Calculated properties

We ran ωB97X-D3(BJ) on gaseous Si2Br6⁺ (doublet, cation of: hexabromodisilane) and found that its ZPE is 0.252 eV, its lowest harmonic vibrational wavenumber is 28 cm^-1 and its highest harmonic vibrational frequency is 576 cm^-1.
We ran r²SCAN+rVV10//rev-vdW-DF2 on the reaction Ti(CH3CH(CH3)O)4(NH)* → Ti(CH3CH(CH3)O)3(NH)* + CH3CH(CH3)O* on N/Ti-terminated TiN(100) (remark: this method puts whole depositions too far uphill) and found that its reaction energy with each species adsorbed separately is 0.05 eV.
When β-Ni3Sb [#225] (r2SCAN structure) is calculated with LAK + Boltzmann transport with a constant mean free path (remark: not checked against measurements; the lattice has imaginary phonons at 295 K in one or more functionals), the relative resistivity change in a transverse magnetic field (orbital effect, averaged over three axes, B times mean free path of 100 T nm) is 0.42 %, the relative resistivity change in a transverse magnetic field (orbital effect, averaged over three axes, B times mean free path of 1000 T nm) is 12 %, the longitudinal orbital magnetoresistance Δρ/ρ at Bℓ = 100 T nm, averaged over three axes is 0.30 % and the longitudinal orbital magnetoresistance Δρ/ρ at Bℓ = 1000 T nm, averaged over three axes is 8.2 %.
When the reaction BC* → B* + C* on Ni/Si-terminated NiSi(111) is calculated with harmonic transition-state theory on rev-vdW-DF2 (remark: this method missed its lab check on barriers; the surface itself rearranges), the log10 of the reverse rate coefficient in s⁻¹ per surface site at 300 °C, for unit coverages of the reacting species is 3.0.
When the gas-phase dissociative ionization e⁻ + SiMe2(OMe) → SiMe(OMe) + CH3⁺ + 2 e⁻ is calculated with ωB97M-V//ωB97X-D3(BJ) (remark: not checked against measurements), the 0 K thermochemical limit for the reaction is 11.81 eV.
We ran r2SCAN on a Ga atom (bonded to 5 O; 2.49 Å from the defect) at interstitial H (charge -1; as H on metal; nearest metals Ga at 1.6 Å, Ga at 1.7 Å, Ga at 2.5 Å, Ga at 2.6 Å and Ga at 3.2 Å) in amorphous Ga2O3 (remark: not checked against measurements; a learned potential made the glass; usually not the lowest form at this charge; without the cell's charged background, about 0.2 eV higher per unit of positive charge; with the core hole its sign may differ) and found that its initial-state Ga 1s core-level binding energy shift relative to the Ga average in the defect-free film is 0.51 eV and its initial-state chemical shift of the Ga 1s XPS binding energy from the same atom's defect-free value is -0.41 eV.
We ran PBEsol + non-self-consistent spin-orbit coupling on rescaled r²SCAN geometries on a free-standing 0.77 nm diameter [001] nanowire of WSi2 [I4/mmm] (27 atoms per repeat, as W9Si18, 300 K, current along the wire) (remark: not checked against measurements; the k-mesh may miscount a channel; run without spin, though it may be magnetic) and found that its ballistic conductance is 5.98 G₀, its ballistic conductance per unit area is 0.999 ×10¹⁵ S/m², its ballistic conductance per unit area relative to bulk is 6.77 and its ratio of electrical conductivity to that of the bulk for a common constant relaxation time is 3.82.
We ran HSE06 (partly with r²SCAN force constants) + T-matrix and Boltzmann transport on a substitutional Ta impurity at the C site in 3C-silicon carbide (charge +3, Ta relaxed off the site, like an interstitial beside a vacancy, no free-carrier scattering, 1e20 defects/cm³) (remark: the same calculation in r2SCAN missed its lab check on dopants that give free carriers) and found that its mean inverse phonon lifetime at 2 THz from the defect mass difference alone is 3.8 ns⁻¹, its mean inverse phonon lifetime at 3 THz from the defect mass difference alone is 47 ns⁻¹, its mean inverse phonon lifetime at 4 THz from the defect mass difference alone is 670 ns⁻¹, its mean inverse phonon lifetime at 6 THz from the defect mass difference alone is 150 ns⁻¹, its mean inverse phonon lifetime at 8 THz from the defect mass difference alone is 68 ns⁻¹ and its mean inverse phonon lifetime at 12 THz from the defect mass difference alone is 78 ns⁻¹.
We ran r²SCAN+rVV10 on monoclinic (P21/c) Hf0.5Zr0.5O2 with Al on 3.12% of the cation sites, Sc on 3.12% of the cation sites and compensating vacancies on 1.56% of the O sites (stress-free, one quasi-random Hf15Zr15AlScO63 cell) and found that its effective coordination number of scandium is 6.5, its mean bond length of scandium atoms is 2.152 angstrom, its effective coordination number of oxygen is 3.4 and its mean bond length of oxygen atoms is 2.123 angstrom.
When wurtzite ZnO with 33.3% Mg on the cation sublattice ((0001) film at 0% biaxial strain, one quasi-random Zn32Mg16O48 cell) is calculated with LDA (remark: not checked against measurements), the basal-plane static dielectric constant at fixed strain is 7.56 and the c-axis static dielectric constant, strain-clamped is 8.49.
We ran rev-vdW-DF2 on the dissociation of adsorbed CH3CH2CHC into adsorbed CH3CHCHC and H on the Al/Sc-terminated Al3Sc(111) surface and found that its TS C···H distance (bond cleavage) is 1.60 angstrom, its magnitude of the TS imaginary frequency with the slab atoms held fixed is 867 cm^-1, its net Bader charge of the adsorbate at the transition state is -2.19 e and its ZPE correction to the forward barrier is -0.16 eV.
We ran r2SCAN on rs-GaN with 16.7 cation% Mg and 16.7 cation% Ti (stress-free, one quasi-random Ga32Mg8Ti8N48 cell) (remark: the same calculation in r2SCAN+rVV10 missed its lab check) and found that its energy relative to the wurtzite phase is 490.1 meV per formula unit.